Calculated properties

According to MACE-MPA-0 (machine-learned potential), Mg2Ni2Si3 (No. 12) has a G_VRH of 48.00 GPa, an E_VRH of 125.2 GPa, a ν_VRH of 0.304, an isotropic aggregate VP of 6.377 km s⁻¹, a polycrystalline shear wave velocity of 3.384 km s⁻¹ and an elastic Debye temperature θD of 465.3 K.

At the PET-OMat-S (machine-learned potential) level, FeCu9Zn2 (No. 123) shows a G_VRH of 42.09 GPa, an E_VRH of 114.1 GPa, an elastic stiffness constant C11 of 162.0 GPa, an elastic stiffness constant C12 of 111.5 GPa, an elastic stiffness constant C13 of 120.3 GPa and an elastic stiffness constant C33 of 154.1 GPa.

At the SevenNet-l3i5 (machine-learned potential) level, Sc5Co4In (No. 123) shows a G_VRH of 26.05 GPa, an E_VRH of 71.33 GPa, an elastic stiffness constant C11 of 148.7 GPa, an elastic stiffness constant C12 of 73.05 GPa, an elastic stiffness constant C13 of 66.49 GPa and an elastic stiffness constant C33 of 116.3 GPa.

According to GFN1-xTB (tight binding), In2GaAlP4 (No. 156) has a G_VRH of 29.97 GPa, an E_VRH of 78.71 GPa, an elastic stiffness constant C11 of 110.2 GPa, an elastic stiffness constant C12 of 50.53 GPa, an elastic stiffness constant C13 of 42.11 GPa and an elastic stiffness constant C33 of 144.4 GPa.

At the PET-OMat-S (machine-learned potential) level, VB4 (No. 71) shows a G_VRH of 238.2 GPa, an E_VRH of 542.3 GPa, a ν_VRH of 0.138, an isotropic aggregate VP of 11.96 km s⁻¹, a polycrystalline shear wave velocity of 7.753 km s⁻¹ and an elastic Debye temperature θD of 1272 K.

At the r²SCAN level, RbGeBi (P63mc) shows a G_VRH of 15.00 GPa, an E_VRH of 37.50 GPa, an elastic stiffness constant C11 of 49.42 GPa, an elastic stiffness constant C12 of 18.48 GPa, an elastic stiffness constant C13 of 12.88 GPa and an elastic stiffness constant C33 of 40.29 GPa.

At the MACE-MPA-0 (machine-learned potential) level, LaFe2Si2N (No. 65) (remark: not the ground state; doubtful) shows a G_VRH of 84.81 GPa, an E_VRH of 212.4 GPa, a maximum phonon frequency at Γ (simulation cell) of 331.1 1/cm, a ν_VRH of 0.252, an isotropic aggregate VP of 6.361 km s⁻¹ and a polycrystalline shear wave velocity of 3.663 km s⁻¹.

According to PET-OMat-S (machine-learned potential), MgIn2SiN4 (No. 121) has a G_VRH of 73.27 GPa, an E_VRH of 187.1 GPa, an elastic stiffness constant C11 of 214.0 GPa, an elastic stiffness constant C12 of 97.00 GPa, an elastic stiffness constant C13 of 114.3 GPa and an elastic stiffness constant C33 of 180.4 GPa.